* C18H10I2N2 (P21/c): HSE06+D3 average distance from the I site to its first coordination shell 2.087 Å
* monoclinic C3IN (P21/m): HSE06+D3 average distance from the I site to its first coordination shell 1.970 Å
* monoclinic C6H4INO (P21): rVV10 average distance from the I site to its first coordination shell 2.122 Å